DFT results

compound, space group, system, theory, remark, result
trigonal Te, -, substitutional Br dopant, DD-RSH-CAM, -, "distance from the Br atom to its nearest neighbour, Te (charge +1) 2.90 Å; displacement of the Br atom from the lattice site (charge +1) 0.53 Å; distance from the Br atom to its nearest neighbour, Te (charge 0) 2.73 Å; displacement of the Br atom from the lattice site (charge 0) 0.49 Å; distance from the Br atom to its nearest neighbour, Te (charge -1) 2.68 Å; displacement of the Br atom from the lattice site (charge -1) 0.62 Å"
product complex for the gas-phase ligand-exchange reaction TiBr4 + Al(C2H5)3 → Ti(C2H5)Br3 + Al(C2H5)2Br, -, S = 0, r2SCAN-D4//ωB97X-D3(BJ), not checked against measurements, enthalpy at 298 K relative to the separated reactants -74.2 kJ/mol
SiH2I2 + SiH3N(CH3)2 → SiHI2N(CH3)2 + SiH4 (gas-phase ligand exchange), -, -, r2SCAN-D4//ωB97X-D3(BJ), not checked against measurements, reaction enthalpy at 298 K -29.2 kJ/mol
"amorphous SiO2 with a methylated surface, used as a model of SiOCH, having 2.8 Si-CH3 and 1.4 OH per square nanometer", -, "SiH2I2 adsorbed on a full inhibitor layer of (dimethylamino)trimethylsilane (bound by SiMe3(NMe2) + H* → SiC3H9* + C2H7N; 0.7 per nm²), cell footprint 1.45 nm², gas pressure set to 10 Pa", transition-state theory on rev-vdW-DF2//r2SCAN+rVV10, not checked against measurements; one patch of a glass that a learned potential made; the slab may have a lower form; with estimated vibrations, "log10 of the equilibrium fractional coverage by the intact molecule, ignoring reactions (400 °C) -10.3"
SiHI2 adsorbed on Si-terminated tetragonal MoSi2(112), -, -, rev-vdW-DF2, "some starts fell apart, so it may be short-lived", shortest bond from adsorbate Si to surface Si 2.35 Å; I-Si bond length within the adsorbate 2.48 Å; Si-H bond length within the adsorbate 1.50 Å
amorphous In-Ga-Zn oxide (In:Ga:Zn = 2:2:1), -, "In atom (neighbours O at 2.09, 2.14, 2.17, 2.20 and 2.39 Å; nearest metal Ga at 3.08 Å; 3.12 Å from the defect) at interstitial H (charge +1; as a hydroxyl; nearest metals Ga at 2.5 Å, Ga at 2.5 Å, In at 2.6 Å, Ga at 2.7 Å and In at 3.1 Å)", r2SCAN ΔSCF, "not checked against measurements; a learned potential made the glass; without the cell's charged background, about 0.2 eV higher per unit of positive charge", core-level In 3d binding-energy shift (relative to its element's mean in the defect-free film) 0.69 eV
4H-SiC, P63mc, "interstitial O, 4H polytype, charge +1, spin 1/2, about Cs symmetry, nucleus: C with 4 Si at 1.86 to 1.93 Å, 3.07 Å from the atom with the most spin, mean of 2 alike", r2SCAN on HSE06 geometries, -, net spin on the atom (in its Voronoi cell) 0.016 electrons
gas-phase dissociative ionization e⁻ + Ni(CO)(PMe3) → Ni(PMe3)⁺ + CO + 2 e⁻, -, -, B2GP-PLYP-D3(BJ)//ωB97X-D3(BJ), not checked against measurements; the double hybrid and the other functionals disagree, thermochemical threshold energy at 0 K 9.16 eV
Ta-doped t-ZrO2 (P42/nmc) with 12.5% of cation sites substituted and 3.12% of cation sites vacant for charge compensation, -, "zero stress, one Zr27Ta4O64 special quasirandom structure (SQS)", PBEsol, "not checked against measurements; the tetragonal cell is distorted, and is tetragonal only on average; the atoms moved further after the cell was relaxed, which leaves some stress", mean optical permittivity 5.60
dissociation of adsorbed CH3O into adsorbed HCHO and H on the Al/Co-terminated CoAl(110) surface, -, -, rev-vdW-DF2, -, C-H distance in the transition state (breaking bond) 1.49 Å; magnitude of the transition state's imaginary frequency (rigid slab) 741 cm-1; net Bader charge on the adsorbate in the transition state -0.86 e; zero-point correction to the forward barrier -0.16 eV
Al3Ru2, "I4/mmm, tetragonal", Al_Ru–V_Ru defect complex, PBEsol, the same calculation in r2SCAN missed its lab check on diffusion in compounds; uses lower magnetic states in which it wasn't relaxed, "migration barrier (in the basal plane) 2.40 eV; activation energy of diffusion, formation plus migration (in the basal plane, stoichiometric crystal at 300 °C) 5.96 eV; migration barrier counted from the lowest metastable state on its path (in the basal plane) 1.31 eV; migration barrier (along c) 3.04 eV; activation energy of diffusion, formation plus migration (along c, stoichiometric crystal at 300 °C) 6.61 eV"
Al2O3/In0.5Ga0.5As(001) with the substrate ending in a cation plane, -, O atom (bonded to 3 Al at 1.75 to 1.98 Å; 2.6 Å from the defect's centre; 5.8 Å into the amorphous Al2O3 from the interface) at an O vacancy (charge 0; 4.5 Å into the amorphous Al2O3 from the interface) in a stack, HSE06 ΔSCF, atoms' shifts narrowly missed their lab check; one small model of the interface; the alloy is an ordered stand-in, core-level O 1s binding-energy shift (relative to the mean line inside the amorphous Al2O3 without the defect) -0.43 eV
amorphous In-Ga-Zn-O (In:Ga:Zn = 5:1:6), -, "Zn atom (bonded to 5 O at 1.94 to 2.35 Å), quenched, defect-free, sample ID 1", HSE06 on r2SCAN geometries, such values missed their lab check; a learned potential made the glass, quadrupole coupling C_Q of ⁶⁷Zn -26.1 MHz
bare Pnma-NiSi(010) (shortest cell edge along b), -, "surface Si atom (bonded to 4 Ni and Si, and to Mo of the adsorbate; level with the adsorbate-free surface's top heavy atom) beside intact adsorbed MoCl5, 0.89 nm⁻² coverage", RPBE ΔSCF on r2SCAN+rVV10 geometries, "its lab check passed, but had no case like this; the thin slab distorts; the surface is metastable, as it has a lower form; partly dissociated, with a bond stretched by over 18%; at best metastable, as a reacted form is lower", "core-level Si 2p3/2 binding energy (from the Fermi level, calibrated to one measured line) 99.14 eV; core-level Si 2p3/2 binding-energy shift (relative to the substrate's own line) -0.53 eV"
zinc-blende GaAs, -, "Zn atom occupying a Ga lattice site, defect charge -1, concentration 1e20 cm⁻³, carrier-phonon scattering not included", HSE06 (partly with r2SCAN force constants) + T-matrix and Boltzmann transport, the same calculation in r2SCAN missed its lab check on dopants that give free carriers; the change in the bonds probably reaches beyond the atoms calculated, lattice thermal conductivity at 300 K (with only the defect's mass change) 46.1 W/(m K)
amorphous Ga2O3 (a-Ga2O3), -, "O atom (neighbours Ga at 1.89 Å (which has 5 O), Ga at 2.05 Å (5 O), Ga at 2.07 Å (4 O), Ga at 2.16 Å (5 O); 3.45 Å from the defect) at an O vacancy (charge +2; the missing O was bonded to 3 Ga; nearest metals Ga at 2.4 Å, Ga at 2.5 Å, Ga at 2.6 Å, Ga at 3.5 Å and Ga at 3.5 Å), smeared by 1 eV, energy axis anchored to the peak position measured for ZnO", r2SCAN with half a core hole, not checked against measurements; a learned potential made the glass; includes a lasting rearrangement of the glass, peak cross-section of the O K-edge absorption (1st of 3 peaks) 1.23 Mb; peak cross-section of the O K-edge absorption (2nd of 3 peaks) 0.84 Mb; peak cross-section of the O K-edge absorption (3rd of 3 peaks) 1.20 Mb